- W2Co3Cu3 (R32): DFT-LDA (remark: doubtful: it includes the strain energy of another functional's geometry) formation energy per atom 0.13 eV/atom
- 2H-SiC (P63mc), S substituting for C, 1 in 18: GGA-PBEsol (remark: doubtful) n(193 nm) 3.355
- barium antimonide (Ba$_{5}$Sb$_{4}$) (P2$_{1}$/c, #14), lead substitutional on antimony (7-fold site), on 1 of 16 sublattice sites: DSH (remark: doubtful: differences from other cells or methods may come from unequal k-meshes, smearings or other settings) largest on-site spin moment 0.213 μ_B
- ordered CaGe$_{0.5}$Si$_{0.5}$N$_{2}$ (I-4, #82), bismuth substitutional on silicon, on 1 of 4 sublattice sites: mBJ calculated maximum gap around the Fermi energy 1.423 eV, calculated highest occupied to lowest unoccupied eigenvalue gap 0.917 eV
- ordered In$_{0.125}$Ga$_{0.875}$P (R3m, #160), sulfur substitutional on phosphorus (site 3 of 8), on 1 of 24 sublattice sites: r2SCAN+D3(BJ)-ATM+SOC (remark: doubtful: it includes the strain energy of another functional's geometry) substitution energy 0.71 eV
- intermetallic Au$_{3}$Ag$_{2}$In (P2/m, #10): TM calculated bandgap 0.00 eV
- intermetallic PdAu$_{6}$ (P4/mmm, #123): r²SCAN lattice parameter a 3.994 Å, c lattice constant 8.094 Å
- intermetallic Zr$_{2}$AgZn$_{6}$ (P6/mmm, #191): r²SCAN lattice parameter a 7.569 Å, c lattice constant 2.997 Å
- V2RhGa (I4/mmm), (100) surface, 6.2 Å film: r²SCAN vacuum work function 4.58 eV
- ordered Hf$_{0.5}$Zr$_{0.5}$S$_{1.25}$Se$_{0.75}$ (P3m1, #156), phosphorus substitutional on sulfur (site 5 of 5), on 1 of 15 sublattice sites: HISS calculated highest occupied to lowest unoccupied eigenvalue gap 0.685 eV
- BaBS$_{3}$ (P1, #1): GGA-PBEsol calculated maximum gap around the Fermi energy 1.585 eV, calculated highest occupied to lowest unoccupied eigenvalue gap 1.585 eV
- Nb2Pt9Au (P4/mmm), neutral Nb vacancy, 24-atom cell: GGA-PBEsol N(E) within ~0.4 eV of E$_{F}$ 0.764 states/eV per atom
- intermetallic PtAuAl$_{4}$ (P4/mmm, #123), lead substitutional on aluminum, on 1 of 16 sublattice sites: HSE (remark: doubtful: it includes the strain energy of another functional's geometry) substitution energy 1.64 eV
- intermetallic Co$_{5}$Ni$_{4}$Ag$_{3}$ (Cm, #8): MACE-MPA-0 (machine-learned potential) formation energy per atom 0.22 eV/atom
- intermetallic Ti$_{2}$CrIr (Fm-3m, #225): WC N(E) within ~0.4 eV of E$_{F}$ 0.880 states/eV per atom, degree of spin polarisation around E$_{F}$ -33.15 %, largest on-site spin moment 0.693 μ_B, MAE (positive for easy axis) 0.000 meV atom⁻¹, K$_{u}$ 0.000 MJ/m³, μ$_{orb}$ of the most magnetic element 0.040 μ_B
- calcium aluminum germanide (CaAl$_{3}$Ge) (P1, #1), yttrium substitutional on calcium, on 1 of 5 sublattice sites: HSE substitution energy -0.17 eV
- D022 Pd$_{3}$In, mercury substitutional on indium, on 1 of 8 sublattice sites: GGA-PBEsol substitution energy 1.12 eV
- strontium copper tin antimonide (SrCu$_{2}$SnSb$_{2}$) (P-3m1, #164), phosphorus substitutional on antimony, on 1 of 8 sublattice sites: HISS N(E) within ~0.4 eV of E$_{F}$ 0.082 states/eV per atom
- GeAsSe, P substituting for As in a sheet, 1 in 12: SevenNet-0 (machine-learned potential) substitution energy 0.13 eV
- Si7C (I-42m), (100) surface, 10.3 Å film: HISS electron affinity (EA) 4.47 eV
- TiAu2 (I4/mmm), (101) surface, 6.3 Å film: r2SCAN+D3(BJ)-ATM net magnetic moment μ 0.37 μ_B/atom
- strontium nickel copper silicide (SrNiCuSi) (P-6m2, #187), neutral oxygen interstitial, 32 atoms per supercell: GGA-PBEsol N(E) within ~0.4 eV of E$_{F}$ 0.452 states/eV per atom
- Zr3O (R-3c), Cl substituting for O, 1 in 8: MS0 N(E) within ~0.4 eV of E$_{F}$ 0.588 states/eV per atom
- copper tin telluride (Cu$_{2}$SnTe$_{3}$) (Imm2, #44), lead substitutional on copper, on 1 of 10 sublattice sites: SevenNet-l3i5 (machine-learned potential) substitution energy 0.33 eV
- intermetallic ScTaRuIr (F-43m, #216), hafnium substitutional on tantalum, on 1 of 8 sublattice sites: AM05 (remark: doubtful: it includes the strain energy of another functional's geometry) substitution energy -1.13 eV
- Cd3HgSe4 (Pm), neutral Cd interstitial, under -1.2% of biaxial strain in the (100) plane ({0001} on the underlying hexagonal axes), 32-atom cell, from the pure elements: GGA-PBEsol (remark: doubtful: a label or description may not fit the structure that was computed) formation energy E$_{f}$ 0.58 eV
- Ga$_{4}$NP$_{2}$As (Cm, #8), tellurium substitutional on phosphorus (site 2 of 4), on 1 of 12 sublattice sites: DFT-LDA (remark: doubtful: it includes the strain energy of another functional's geometry) substitution energy 1.45 eV
- intermetallic Hf$_{6}$PdGa$_{2}$ (P-62m, #189), neutral argon interstitial, 27-atom supercell, referenced to the pure elements: HSE (remark: doubtful: it includes the strain energy of another functional's geometry) formation energy E$_{f}$ 6.97 eV
- BaAgInP2 (C2/m), neutral In vacancy, 30-atom cell, from the pure elements: MACE-MPA-0+D3(BJ) (machine-learned potential) formation energy E$_{f}$ 1.55 eV
- ordered Sn$_{0.5}$Si$_{0.5}$ (P6$_{3}$/mmc, #194): DFT-LDA (remark: doubtful: it includes the strain energy of another functional's geometry) formation energy per atom 0.11 eV/atom
- YAuO2 (R-3m), neutral Au vacancy, 28-atom cell, from the pure elements: r2SCAN+rVV10 formation energy E$_{f}$ 1.61 eV
- Y2Zr2O7 (C2/m), (010) surface, 9.4 Å film: r²SCAN VBM depth below vacuum 6.03 eV